Calculated properties

Task: estimate the a collision-limit estimate on PBE0-D3(BJ) result for the gas-phase reaction GaEt3(PMe3) → GaEt3 + PMe3 (remark: not checked against measurements).
Answer: upper-bound log10 k(p→∞) at 200 °C, with k in s⁻¹ 9.3, upper-bound log10 k(p→∞) at 300 °C, with k in s⁻¹ 11.0 and upper-bound log10 k(p→∞) at 400 °C, with k in s⁻¹ 12.1

Task: estimate the a collision-limit estimate on PBE0-D3(BJ) result for the gas-phase reaction [InH2(NMe2)]2 → 2 InH2(NMe2) (remark: not checked against measurements).
Answer: upper-bound log10 k(p→∞) at 200 °C, with k in s⁻¹ -1.5, upper-bound log10 k(p→∞) at 300 °C, with k in s⁻¹ 2.1 and upper-bound log10 k(p→∞) at 400 °C, with k in s⁻¹ 4.7

Task: estimate the a collision-limit estimate on r²SCAN-D4//PBE0-D3(BJ) result for the gas-phase reaction Ti(NEtMe)4 → Ti(NEtMe)3 + NEtMe (remark: not checked against measurements).
Answer: upper-bound log10 k(p→∞) at 200 °C, with k in s⁻¹ -14.9, upper-bound log10 k(p→∞) at 300 °C, with k in s⁻¹ -8.7 and upper-bound log10 k(p→∞) at 400 °C, with k in s⁻¹ -4.4

Task: estimate the a collision-limit estimate on ωB97M-V//PBE0-D3(BJ) result for the gas-phase reaction GaMe2 → GaMe + Me (remark: not checked against measurements).
Answer: upper-bound log10 k(p→∞) at 200 °C, with k in s⁻¹ 1.6, upper-bound log10 k(p→∞) at 300 °C, with k in s⁻¹ 4.3 and upper-bound log10 k(p→∞) at 400 °C, with k in s⁻¹ 6.1

Q: What does a collision-limit estimate on ωB97M(2)//PBE0-D3(BJ) give for the gas-phase reaction [CuF]2 → 2 CuF (remark: not checked against measurements)?
A: The upper-bound log10 k(p→∞) at 200 °C, with k in s⁻¹ is -4.6, the upper-bound log10 k(p→∞) at 300 °C, with k in s⁻¹ is -1.0 and the upper-bound log10 k(p→∞) at 400 °C, with k in s⁻¹ is 1.5.

Q: What does a collision-limit estimate on ωB97M(2)//PBE0-D3(BJ) give for the gas-phase reaction Cu(iPrCp) → Cu + iPrCp (remark: not checked against measurements)?
A: The upper-bound log10 k(p→∞) at 200 °C, with k in s⁻¹ is -9.7, the upper-bound log10 k(p→∞) at 300 °C, with k in s⁻¹ is -5.0 and the upper-bound log10 k(p→∞) at 400 °C, with k in s⁻¹ is -1.8.

Q: What does a collision-limit estimate on PBE0-D3(BJ) give for the gas-phase reaction PMe2(OtBu) → PMe2 + OtBu (remark: not checked against measurements)?
A: The upper-bound log10 k(p→∞) at 200 °C, with k in s⁻¹ is -17.4, the upper-bound log10 k(p→∞) at 300 °C, with k in s⁻¹ is -10.9 and the upper-bound log10 k(p→∞) at 400 °C, with k in s⁻¹ is -6.3.

Task: estimate the a collision-limit estimate on ωB97M-V//PBE0-D3(BJ) result for the gas-phase reaction Ga(allyl)3 → Ga(allyl)2 + allyl (remark: not checked against measurements).
Answer: upper-bound log10 k(p→∞) at 200 °C, with k in s⁻¹ -7.3, upper-bound log10 k(p→∞) at 300 °C, with k in s⁻¹ -2.7 and upper-bound log10 k(p→∞) at 400 °C, with k in s⁻¹ 0.6

Task: estimate the a collision-limit estimate on PBE0-D3(BJ) result for the gas-phase reaction ZnClI → ZnI + Cl (remark: not checked against measurements).
Answer: upper-bound log10 k(p→∞) at 200 °C, with k in s⁻¹ -28.9, upper-bound log10 k(p→∞) at 300 °C, with k in s⁻¹ -20.9 and upper-bound log10 k(p→∞) at 400 °C, with k in s⁻¹ -15.3

Task: estimate the a collision-limit estimate on ωB97M(2)//PBE0-D3(BJ) result for the gas-phase reaction Ga(thd)3 → Ga(thd)2 + thd (thd: 2,2,6,6-tetramethyl-3,5-heptanedionato) (remark: not checked against measurements).
Answer: upper-bound log10 k(p→∞) at 200 °C, with k in s⁻¹ -26.7, upper-bound log10 k(p→∞) at 300 °C, with k in s⁻¹ -18.1 and upper-bound log10 k(p→∞) at 400 °C, with k in s⁻¹ -12.0

Q: What does a collision-limit estimate on ωB97M-V//PBE0-D3(BJ) give for the gas-phase reaction RuBr3 → RuBr2 + Br (remark: not checked against measurements; spin-orbit coupling is treated only roughly)?
A: The upper-bound log10 k(p→∞) at 200 °C, with k in s⁻¹ is -4.1, the upper-bound log10 k(p→∞) at 300 °C, with k in s⁻¹ is -0.7 and the upper-bound log10 k(p→∞) at 400 °C, with k in s⁻¹ is 1.7.

Q: What does a collision-limit estimate on PBE0-D3(BJ) give for the gas-phase reaction AlCl(NH2)2 → AlCl(NH2) + NH2 (remark: not checked against measurements)?
A: The upper-bound log10 k(p→∞) at 200 °C, with k in s⁻¹ is -28.7, the upper-bound log10 k(p→∞) at 300 °C, with k in s⁻¹ is -20.5 and the upper-bound log10 k(p→∞) at 400 °C, with k in s⁻¹ is -14.8.

Q: What does a collision-limit estimate on PBE0-D3(BJ) give for the gas-phase reaction SeI2 → SeI + I (remark: not checked against measurements; spin-orbit coupling is treated only roughly)?
A: The upper-bound log10 k(p→∞) at 200 °C, with k in s⁻¹ is -1.0, the upper-bound log10 k(p→∞) at 300 °C, with k in s⁻¹ is 1.9 and the upper-bound log10 k(p→∞) at 400 °C, with k in s⁻¹ is 4.0.

Task: estimate the a collision-limit estimate on ωB97M(2)//PBE0-D3(BJ) result for the gas-phase reaction Ga(NMe2)2 → Ga(NMe2) + NMe2 (remark: not checked against measurements).
Answer: upper-bound log10 k(p→∞) at 200 °C, with k in s⁻¹ 6.9, upper-bound log10 k(p→∞) at 300 °C, with k in s⁻¹ 8.9 and upper-bound log10 k(p→∞) at 400 °C, with k in s⁻¹ 10.4

Task: estimate the a collision-limit estimate on r²SCAN-D4//PBE0-D3(BJ) result for the gas-phase reaction ReO3(OEt) → ReO3 + OEt (remark: not checked against measurements).
Answer: upper-bound log10 k(p→∞) at 200 °C, with k in s⁻¹ -25.1, upper-bound log10 k(p→∞) at 300 °C, with k in s⁻¹ -17.3 and upper-bound log10 k(p→∞) at 400 °C, with k in s⁻¹ -11.8

Task: estimate the a collision-limit estimate on ωB97M-V//PBE0-D3(BJ) result for the gas-phase reaction AlMe2Cl → AlMe2 + Cl (remark: not checked against measurements).
Answer: upper-bound log10 k(p→∞) at 200 °C, with k in s⁻¹ -41.1, upper-bound log10 k(p→∞) at 300 °C, with k in s⁻¹ -31.0 and upper-bound log10 k(p→∞) at 400 °C, with k in s⁻¹ -24.0

Task: estimate the a collision-limit estimate on CCSD(T)//PBE0-D3(BJ) result for the gas-phase reaction Si(NMe2)3(acac) → Si(NMe2)2(acac) + NMe2 (acac: acetylacetonato) (remark: not checked against measurements).
Answer: upper-bound log10 k(p→∞) at 200 °C, with k in s⁻¹ -3.3, upper-bound log10 k(p→∞) at 300 °C, with k in s⁻¹ 0.7 and upper-bound log10 k(p→∞) at 400 °C, with k in s⁻¹ 3.5

Task: estimate the a collision-limit estimate on ωB97M-V//PBE0-D3(BJ) result for the gas-phase reaction TaCl3(OiPr)2 → TaCl3(OiPr) + OiPr (remark: not checked against measurements).
Answer: upper-bound log10 k(p→∞) at 200 °C, with k in s⁻¹ -24.3, upper-bound log10 k(p→∞) at 300 °C, with k in s⁻¹ -16.5 and upper-bound log10 k(p→∞) at 400 °C, with k in s⁻¹ -10.9

Q: What does a collision-limit estimate on ωB97M-V//PBE0-D3(BJ) give for the gas-phase reaction GaCl(NH2)2 → Ga(NH2)2 + Cl (remark: not checked against measurements)?
A: The upper-bound log10 k(p→∞) at 200 °C, with k in s⁻¹ is -32.5, the upper-bound log10 k(p→∞) at 300 °C, with k in s⁻¹ is -23.9 and the upper-bound log10 k(p→∞) at 400 °C, with k in s⁻¹ is -17.9.

Q: What does a collision-limit estimate on ωB97M(2)//PBE0-D3(BJ) give for the gas-phase reaction SeMe(OSiMe3) → SeMe + OSiMe3 (remark: not checked against measurements)?
A: The upper-bound log10 k(p→∞) at 200 °C, with k in s⁻¹ is -12.5, the upper-bound log10 k(p→∞) at 300 °C, with k in s⁻¹ is -7.0 and the upper-bound log10 k(p→∞) at 400 °C, with k in s⁻¹ is -3.2.

Task: estimate the a collision-limit estimate on PBE0-D3(BJ) result for the gas-phase reaction Co(dmae)2 → Co(dmae) + dmae (dmae: 2-dimethylaminoethoxo) (remark: not checked against measurements).
Answer: upper-bound log10 k(p→∞) at 200 °C, with k in s⁻¹ -26.3, upper-bound log10 k(p→∞) at 300 °C, with k in s⁻¹ -17.7 and upper-bound log10 k(p→∞) at 400 °C, with k in s⁻¹ -11.8

Q: What does a collision-limit estimate on ωB97M-V//PBE0-D3(BJ) give for the gas-phase reaction SiF4 → SiF3 + F (remark: not checked against measurements)?
A: The upper-bound log10 k(p→∞) at 200 °C, with k in s⁻¹ is -56.9, the upper-bound log10 k(p→∞) at 300 °C, with k in s⁻¹ is -43.8 and the upper-bound log10 k(p→∞) at 400 °C, with k in s⁻¹ is -34.6.

Task: estimate the a collision-limit estimate on ωB97M(2)//PBE0-D3(BJ) result for the gas-phase reaction AlMe2(OtBu) → AlMe2 + OtBu (remark: not checked against measurements).
Answer: upper-bound log10 k(p→∞) at 200 °C, with k in s⁻¹ -35.9, upper-bound log10 k(p→∞) at 300 °C, with k in s⁻¹ -26.3 and upper-bound log10 k(p→∞) at 400 °C, with k in s⁻¹ -19.5

Task: estimate the a collision-limit estimate on PBE0-D3(BJ) result for the gas-phase reaction Ta(iPr)F4 → TaF4 + iPr (remark: not checked against measurements).
Answer: upper-bound log10 k(p→∞) at 200 °C, with k in s⁻¹ -8.3, upper-bound log10 k(p→∞) at 300 °C, with k in s⁻¹ -3.5 and upper-bound log10 k(p→∞) at 400 °C, with k in s⁻¹ -0.1

Task: estimate the a collision-limit estimate on r²SCAN-D4//PBE0-D3(BJ) result for the gas-phase reaction Zr(OMe)4(NH3) → Zr(OMe)4 + NH3 (remark: not checked against measurements).
Answer: upper-bound log10 k(p→∞) at 200 °C, with k in s⁻¹ 10.4, upper-bound log10 k(p→∞) at 300 °C, with k in s⁻¹ 11.3 and upper-bound log10 k(p→∞) at 400 °C, with k in s⁻¹ 12.0

Task: estimate the a collision-limit estimate on CCSD(T)//PBE0-D3(BJ) result for the gas-phase reaction AlHF2 → AlHF + F (remark: not checked against measurements).
Answer: upper-bound log10 k(p→∞) at 200 °C, with k in s⁻¹ -55.7, upper-bound log10 k(p→∞) at 300 °C, with k in s⁻¹ -43.0 and upper-bound log10 k(p→∞) at 400 °C, with k in s⁻¹ -34.0

Q: What does a collision-limit estimate on PBE0-D3(BJ) give for the gas-phase reaction ReBr4 → ReBr3 + Br (remark: not checked against measurements; a ground state's spin is unsure)?
A: The upper-bound log10 k(p→∞) at 200 °C, with k in s⁻¹ is -11.5, the upper-bound log10 k(p→∞) at 300 °C, with k in s⁻¹ is -6.5 and the upper-bound log10 k(p→∞) at 400 °C, with k in s⁻¹ is -3.0.

Task: estimate the a collision-limit estimate on ωB97M(2)//PBE0-D3(BJ) result for the gas-phase reaction PMe2Et → PMe2 + Et (remark: not checked against measurements).
Answer: upper-bound log10 k(p→∞) at 200 °C, with k in s⁻¹ -13.9, upper-bound log10 k(p→∞) at 300 °C, with k in s⁻¹ -8.0 and upper-bound log10 k(p→∞) at 400 °C, with k in s⁻¹ -3.9

Q: What does a collision-limit estimate on r²SCAN-D4//PBE0-D3(BJ) give for the gas-phase reaction Ti(OMe)4(py) → Ti(OMe)4 + pyridine (py: pyridine) (remark: not checked against measurements; at the collision or kT/h limit)?
A: The upper-bound log10 k(p→∞) at 200 °C, with k in s⁻¹ is 13.0.

Task: estimate the a collision-limit estimate on CCSD(T)//PBE0-D3(BJ) result for the gas-phase reaction [In(OiPr)]2 → 2 In(OiPr) (remark: not checked against measurements).
Answer: upper-bound log10 k(p→∞) at 200 °C, with k in s⁻¹ 2.4, upper-bound log10 k(p→∞) at 300 °C, with k in s⁻¹ 5.5 and upper-bound log10 k(p→∞) at 400 °C, with k in s⁻¹ 7.6

Q: What does a collision-limit estimate on r²SCAN-D4//PBE0-D3(BJ) give for the gas-phase reaction SiMe3(tBu) → SiMe3 + tBu (remark: not checked against measurements)?
A: The upper-bound log10 k(p→∞) at 200 °C, with k in s⁻¹ is -12.9, the upper-bound log10 k(p→∞) at 300 °C, with k in s⁻¹ is -7.1 and the upper-bound log10 k(p→∞) at 400 °C, with k in s⁻¹ is -3.0.

Q: What does a collision-limit estimate on ωB97M-V//PBE0-D3(BJ) give for the gas-phase reaction SnMe3(NMe2) → SnMe3 + NMe2 (remark: not checked against measurements)?
A: The upper-bound log10 k(p→∞) at 200 °C, with k in s⁻¹ is -9.9, the upper-bound log10 k(p→∞) at 300 °C, with k in s⁻¹ is -4.8 and the upper-bound log10 k(p→∞) at 400 °C, with k in s⁻¹ is -1.3.